First-principles data

According to r2SCAN+rVV10, K2CeSc2S6 (space group C2/m) has an electric field gradient Vzz at K of -2.05 ×10²¹ V/m², a potassium electric field gradient (EFG) asymmetry parameter of 0.03, a magnitude of the K quadrupole coupling constant of 2.99 MHz, a highest ν_NQR(K) of 1.50 MHz, an electric field gradient Vzz at Ce of 8.07 ×10²¹ V/m² and a cerium electric field gradient (EFG) asymmetry parameter of 0.01.
According to r²SCAN, V6MoRh (space group Cmmm) has a Drude plasma energy ħΩ_p of 5.08 eV, an RMS Fermi velocity of 4.20 ×10⁵ m/s, a λ × ρ0 of 8.81 ×10⁻¹⁶ Ω m², a lowest Drude plasma frequency of 4.85 eV, a maximum Drude plasma frequency of 5.47 eV and a resistivity scaling figure of merit ρλ for the best axis of 8.10 ×10⁻¹⁶ Ω m².
At the r²SCAN level, Ca2RhCu3Ga4 (space group P-4m2) shows an average QTAIM atomic volume of Ca of 13.6 Å^3, an average QTAIM atomic volume of Rh of 21.8 Å^3, an average QTAIM atomic volume of Cu of 17.4 Å^3 and an average QTAIM atomic volume of Ga of 18.1 Å^3.
According to r2SCAN+U+rVV10, Mg3VI8 (space group R-3m) has a CBM effective mass of 2.00 mₑ.
According to r²SCAN, TiTa2Si (space group Cmcm) has an ε2^inter(3 eV) of 16 and an ε2^inter(5 eV) of 11.
According to r2SCAN shifted to the HSE06 gap, AlAs3O9 (space group Cc) has a lowest photon energy with direct absorption coefficient α_dir ≥ 1 μm⁻¹ of 5.47 eV, a computed energy difference ΔE (absorption onset minus band gap) of 0.53 eV, a lowest photon energy with direct absorption coefficient α_dir ≥ 10 μm⁻¹ of 6.03 eV, a direct-transition absorption coefficient α(589 nm) of 0.00 per μm and a limiting efficiency of a 0.5-micrometre-thick solar cell based on the direct absorption spectrum of 0.0 %.
According to r2SCAN+rVV10, KPbGaTe3 (space group Cmcm) has a first-neighbor distance r(Ga–Te) of 2.59 Å, a first-neighbor distance r(Pb–Te) of 3.18 Å and a first-neighbor distance r(K–Te) of 3.57 Å.
According to r2SCAN+U shifted to the HSE06 gap, RbMgCrF6 (space group Imma) has a n (E ∥ a, λ = 589 nm) of 1.45, a refractive index for 589 nm light polarised parallel to the b-axis of 1.44 and a refractive index at 589 nm for light polarized along c of 1.44.
At the r²SCAN level, ScHfTi2As2 (space group I4mm) shows a bulk modulus B of 131 GPa.
According to r²SCAN, Sc2RhCu (space group Pmma) has a width of the energy range where the principal components of Re ε differ in sign of 0.00 eV and an average interband dielectric loss factor ε″ over the 800–2500 nm band of 32.
At the HSE06 level, Eu2GdUO6 (space group Fm-3m) shows a computed Eg^dir of 3.00 eV.
At the r²SCAN level, Ir3Ga7 (space group Im-3m) shows a first-neighbor distance r(Ir–Ga) of 2.53 Å.